{"formula": "scandium manganese gallium germanide ScMn6Ga4Ge2", "sg": "P6/mmm, No. 191", "xc": "DFT-r2SCAN", "density [g/cm³]": 6.67, "cohesive energy [eV/atom]": 3.50, "states at Fermi level [per eV per atom]": 0.408}
{"formula": "Ta-W-Sn compound Ta5W4Sn", "sg": "R-3m, No. 166", "xc": "DFT-r2SCAN", "density [g/cm³]": 16.86, "cohesive energy [eV/atom]": 7.54, "states at Fermi level [per eV per atom]": 0.64}
{"formula": "molybdenum mononitride", "sg": "P-6m2, No. 187", "xc": "DFT-PBEsol", "density [g/cm³]": 9.25, "states at Fermi level [per eV per atom]": 0.49, "expt.": "MoN (phase not stated): density = 9180 kg/m³"}
{"formula": "potassium cobalt platinum oxide KCoPt3O8", "sg": "Cm, No. 8", "case": "without spin polarization", "xc": "DFT-r2SCAN", "density [g/cm³]": 8.98, "cohesive energy [eV/atom]": 4.44}
{"formula": "magnesium nickel manganese oxide MgNiMn2O6", "sg": "R3, No. 146", "xc": "DFT-PBE", "density [g/cm³]": 4.96, "energy above competing phases [meV/atom]": 4, "cohesive energy [eV/atom]": 5.03}
{"formula": "niobium tetrabromide", "sg": "C2/m, No. 12", "xc": "r²SCAN+D4", "density [g/cm³]": 4.63, "energy above competing phases [meV/atom]": -12, "expt.": "NbBr4 (orthorhombic): density = 4.77 g/cm³ (X-ray density)"}
{"formula": "chromium rhenium nitride Cr3ReN", "sg": "P4/mmm, No. 123", "xc": "DFT-r2SCAN", "density [g/cm³]": 10.32, "energy above competing phases [meV/atom]": 82, "cohesive energy [eV/atom]": 4.82, "states at Fermi level [per eV per atom]": 0.44}
{"formula": "Cs-Ba-Bi compound CsBaBi", "sg": "P4/nmm, No. 129", "xc": "r²SCAN+rVV10", "density [g/cm³]": 4.93, "cohesive energy [eV/atom]": 2.74}